Calculated properties

## rutile VO2 [P42/mnm], (100) surface, 11.3 Å film
RPBE results
DOS within ~0.2 eV of EF: 0.657 states/eV per atom

## (0 0 1)-oriented rock-salt PbSe surface, 9.2 Å thick film
DFT (PBE) results
E_vac − E_CBM: 3.72 eV
measured: PbSe (Fm-3m): electron affinity = 4.2 eV

## CuAu-type NiPt
vdW-DF-cx results
average volume per atom: 13.0 Å³ per atom

## (1 0 0)-oriented γ-MoNi3 surface, 4.2 Å thick film
DFT (PBEsol) results
γ_surf: 2.50 J/m2

## Hf8N5 [P-4m2, No. 115], neutral N vacancy (site 1 of 4), supercell of 26 atoms
DFT (PBEsol) results
DOS within ~0.4 eV of EF: 0.518 states/eV per atom

## NaLi2S3 [Amm2, No. 38]
PBE+D3(BJ) results
remark: doubtful: it includes the strain energy of another functional's geometry
ΔEf: -0.98 eV/atom

## BaSrZrNbO6 [F-43m, No. 216], neutral Ba vacancy, 40 atoms per supercell, pure elements as reference
optB88-vdW results
remark: doubtful: it includes the strain energy of another functional's geometry
ΔEf: 2.69 eV

## (0001)-oriented beta-Si3N4 surface [P63/m, No. 176], 4.4 Å thick film
revPBE+D3(BJ) results
E_vac − E_CBM: 4.39 eV
measured: Si3N4 (amorphous): electron affinity = 2.1 eV

## CoCu2 [I4/mmm], (001) surface, 5.5 Å film
PET-OMat-S (machine-learned potential) results
γ_surf: 1.60 J/m2

## (0001)-oriented corundum-type Ga2O3 surface, 6.7 Å thick film
DFT (PBEsol) results
E_vac − E_CBM: 4.09 eV
measured: Ga2O3 (C2/m): electron affinity = 4 eV

## 1T-PtSe2 [P-3m1], Nb substituting for Pt, 1 in 9
rev-vdW-DF2 results
DOS within ~0.4 eV of EF: 0.320 states/eV per atom

## (0 1 0)-oriented ordered NiGe0.5Si0.5 surface [P21/m, No. 11], 8.4 Å thick film
PET-OMat-S (machine-learned potential) results
γ_surf: 1.50 J/m2

## (1 0 0)-oriented ZrGeSb surface [P4/nmm, No. 129], 3.8 Å thick film
DFT (PBEsol) results
average nearest-neighbor distance: 2.733 Å
extent of the slab's atomic coordinates along the surface normal: 2.072 Å
shortest interatomic contact: 2.616 Å

## (0 1 0)-oriented Y2Sc3N5 surface [Immm, No. 71], 4.6 Å thick film
DFT (PBEsol) results
γ_surf: 1.12 J/m2

## (11-20)-oriented Li4MgHg2Ge surface [R3m, No. 160], 6.8 Å thick film
vdW-DF results
remark: doubtful
DOS within ~0.2 eV of EF: 0.370 states/eV per atom

## (11-20)-oriented In2GaAlSb4 surface [P3m1, No. 156], 11.2 Å thick film
DFT-LDA results
valence band maximum below the vacuum level: 4.83 eV